Compound; Space group; Case; Theory; Remark; Result
α-CTa2; P-3m1; (10-10) face, 10.7 Å film; DFT (PBEsol); -; "average nearest-neighbor distance ⟨dNN⟩ 2.145 angstrom; distance between the top and bottom atomic planes of the slab 9.379 angstrom; shortest interatomic contact 2.091 angstrom"
AsCaFe2P; I4mm; (100) face, 7.8 Å film; DFT (PBE); doubtful; "average nearest-neighbor distance ⟨dNN⟩ 2.332 angstrom; distance between the top and bottom atomic planes of the slab 6.344 angstrom; shortest interatomic contact 2.092 angstrom"
half-Heusler PdSnZr; -; (110) face, 6.7 Å film; DFT (PBEsol); -; "average nearest-neighbor distance ⟨dNN⟩ 2.684 angstrom; distance between the top and bottom atomic planes of the slab 4.724 angstrom; shortest interatomic contact 2.646 angstrom"
S3Sb4Te3; Cm; (010) face, 4.1 Å film; DFT (PBEsol); -; "average nearest-neighbor distance ⟨dNN⟩ 2.546 angstrom; distance between the top and bottom atomic planes of the slab 4.454 angstrom; shortest interatomic contact 2.405 angstrom"
HfRu; -; slab model of the (110) surface, about 9 Å thick, with Al for the outermost Hf; DFT (PBEsol); -; "average nearest-neighbor distance ⟨dNN⟩ 2.616 angstrom; thickness d from the bottommost to the topmost atom 6.476 angstrom; substituent–host nearest-neighbor distance in the film 2.629 angstrom"
Ge3LaRh; I4mm; (100) face, 4.5 Å film; DFT (PBE); -; "average nearest-neighbor distance ⟨dNN⟩ 2.634 angstrom; distance between the top and bottom atomic planes of the slab 2.652 angstrom; shortest interatomic contact 2.475 angstrom"
HfZrO4; -; (010) film, about 7 Å thick ({100} on the underlying tetragonal axes), with Se for the outermost O; DFT (PBEsol); -; "average nearest-neighbor distance ⟨dNN⟩ 2.226 angstrom; thickness d from the bottommost to the topmost atom 8.588 angstrom; substituent–host nearest-neighbor distance in the film 2.585 angstrom"
rock-salt PbTe; Fm-3m; (001) surface, 19.3 Å film; r2SCAN meta-GGA; -; "average nearest-neighbor distance ⟨dNN⟩ 3.107 angstrom; distance between the top and bottom atomic planes of the slab 16.39 angstrom; shortest interatomic contact 3.058 angstrom"
CaO5Ti2; Pmmn; (010) face, 5.9 Å film; DFT (PBE); -; "average nearest-neighbor distance ⟨dNN⟩ 1.885 angstrom; distance between the top and bottom atomic planes of the slab 4.406 angstrom; shortest interatomic contact 1.723 angstrom"
HgSiN2; P3m1; (11-20) surface, 7.8 Å film; DFT (PBE); doubtful: the cells may differ in a second way, such as a distortion that only some of them made, so their differences needn't come from the stated change; "average nearest-neighbor distance ⟨dNN⟩ 1.867 angstrom; distance between the top and bottom atomic planes of the slab 7.512 angstrom; shortest interatomic contact 1.749 angstrom"
N2OTi2; Cmc2_1; (110) face, 5.2 Å film; DFT (PBE); -; "average nearest-neighbor distance ⟨dNN⟩ 1.813 angstrom; distance between the top and bottom atomic planes of the slab 3.269 angstrom; shortest interatomic contact 1.767 angstrom"
AsC2PTe; -; two-dimensional (2D) nanosheet; DFT (PBEsol); -; "average nearest-neighbor distance ⟨dNN⟩ 1.987 angstrom; thickness d from the bottommost to the topmost atom 6.573 angstrom; length of lattice vector a 3.057 angstrom; unit-cell parameter b 5.301 angstrom; average distance between As and its 3 nearest neighbours 2.023 angstrom; average distance between P and its 3 nearest neighbours 1.866 angstrom"